Simulation summary

At the BLYP level, the neutral point defect $\mathrm{H_{i}}$ in LaIrCu [C2/m, No. 12] (36-atom simulation cell, with respect to the elemental phases) (remark: doubtful: it includes the strain energy of another functional's geometry) shows a ΔE$_f$ of 0.44 eV.
At the MS1 level, a neutral H vacancy (site 1 of 2) in H3CuZnO3Cl [P21/m] (36-atom cell, from the pure elements) (remark: doubtful: it includes the strain energy of another functional's geometry) shows a ΔE$_f$ of 1.92 eV.
At the OFR2 level, the neutral point defect $\mathrm{Au_{Sc}}$ (8-fold site) in Sc$_3$Pt$_2$Au [P4/mmm, No. 123] (24-atom simulation cell, with respect to the elemental phases) (remark: doubtful: it includes the strain energy of another functional's geometry) shows a ΔE$_f$ of 1.34 eV.
At the PBEsol level, a neutral Si interstitial in Sr2Pt4Al3Si [C222] (30-atom cell, from the pure elements) shows a ΔE$_f$ of 1.40 eV.
At the r2SCAN+rVV10 level, the neutral point defect $\mathrm{C_{i}}$ in Si$_8$C$_7$Ge [F$\bar{4}$3m, No. 216] (64-atom simulation cell, with respect to the elemental phases) shows a ΔE$_f$ of 4.11 eV.
According to r2SCAN+SOC, the neutral point defect $\mathrm{Ti_{Sn}}$ in Zr$_2$TiSn [P4/mmm, No. 123] (32-atom simulation cell, with respect to the elemental phases) has a ΔE$_f$ of 1.50 eV.
According to PBEsol, the neutral point defect $\mathrm{Te_{i}}$ in Sc$_8$As$_3$Te$_3$Se [R$\bar{3}$m, No. 166] (30-atom simulation cell, with respect to the elemental phases) has a ΔE$_f$ of -3.30 eV.
At the LDA level, the neutral point defect $\mathrm{V_{Pb}}$ in PbTiO$_3$ [P2$_1$/m, No. 11] (30-atom simulation cell, with respect to the elemental phases) (remark: doubtful: it includes the strain energy of another functional's geometry) shows a ΔE$_f$ of 4.28 eV.
According to PET-MAD-S 1.6 (machine-learned potential), the neutral point defect $\mathrm{Ga_{As}}$ (site 4 of 4) in Ga$_3$B$_5$N$_4$As$_4$ [Cm, No. 8] (32-atom simulation cell, with respect to the elemental phases) has a ΔE$_f$ of -0.13 eV.
At the r2SCAN level, a neutral Re vacancy in Rb2ReFCl5 [I4mm] (36-atom cell, from the pure elements) (remark: doubtful: the cell's symmetry or starting geometry may have kept it from a lower structure) shows a ΔE$_f$ of 7.96 eV.
According to PBEsol, a neutral Ge-on-Pd antisite in Pt2PdGe [Fmmm] (32-atom cell, from the pure elements) has a ΔE$_f$ of 1.49 eV.
According to r2SCAN+D3(BJ)-ATM+SOC, a neutral H interstitial in Ag3GaAl2 [Pmmn] (24-atom cell, from the pure elements) (remark: doubtful: it includes the strain energy of another functional's geometry) has a ΔE$_f$ of 0.82 eV.
At the r2SCAN level, the neutral point defect $\mathrm{Ir_{Y}}$ in CaBe2Ge2-type YIr$_2$Si$_2$ (30-atom simulation cell, with respect to the elemental phases) (remark: doubtful: it includes the strain energy of another functional's geometry) shows a ΔE$_f$ of 4.81 eV.
At the HSE06 level, a neutral Sn interstitial in La2Rh4CuSn3 [P-4m2] (30-atom cell, from the pure elements) (remark: doubtful: it includes the strain energy of another functional's geometry) shows a ΔE$_f$ of -0.13 eV.
At the r2SCAN level, the neutral point defect $\mathrm{O_{i}}$ in GeSi$_5$ [P$\bar{6}$m2, No. 187] (48-atom host supercell, Si-rich regime) shows a ΔE$_f$ of -2.65 eV.
According to r2SCAN, the neutral point defect $\mathrm{Pd_{Cu}}$ (next to 1 As, 5 Cu and 8 Pd) in Pd$_4$Cu$_3$As [I4/mmm, No. 139] (32-atom simulation cell, with respect to the elemental phases) has a ΔE$_f$ of 0.10 eV.
At the HSE06 level, the neutral point defect $\mathrm{Mg_{i}}$ in MgCd$_2$HgTe$_4$ [Pm, No. 6] (32-atom simulation cell, with respect to the elemental phases) shows a ΔE$_f$ of -0.26 eV.
According to HSE06, a neutral Ti-on-Mo antisite in Ti2MoBi [P4/mmm] (32-atom cell, from the pure elements) (remark: doubtful: it includes the strain energy of another functional's geometry) has a ΔE$_f$ of 0.00 eV.
At the PBEsol level, the neutral point defect $\mathrm{V_{Y}}$ in YCu$_2$As$_2$ [P$\bar{3}$m1, No. 164] (30-atom simulation cell, with respect to the elemental phases) shows a ΔE$_f$ of 4.94 eV.
According to r2SCAN, the neutral point defect $\mathrm{O_{i}}$ in RbAgPtF$_6$ [P312, No. 149] (27-atom simulation cell, with respect to the elemental phases) has a ΔE$_f$ of 1.58 eV.
At the rVV10 level, a neutral Se vacancy (next to 3 V) in MnVSe3 [Pm] (30-atom cell, from the pure elements) shows a ΔE$_f$ of 2.51 eV.
At the optPBE-vdW level, the neutral point defect $\mathrm{As_{B}}$ in Al$_2$BAs$_3$ [I$\bar{4}$m2, No. 119] (30-atom simulation cell, with respect to the elemental phases) (remark: doubtful: it includes the strain energy of another functional's geometry) shows a ΔE$_f$ of 0.27 eV.
According to SevenNet-0 (machine-learned potential), the neutral point defect $\mathrm{K_{i}}$ in KMnSbI$_6$ [P312, No. 149] (27-atom simulation cell, with respect to the elemental phases) has a ΔE$_f$ of -2.11 eV.
According to r2SCAN, the neutral point defect $\mathrm{Ti_{Ru}}$ (site 2 of 2) in Ti$_8$Ru$_3$Pd [P4/mmm, No. 123] (48-atom simulation cell, with respect to the elemental phases) has a ΔE$_f$ of 2.26 eV.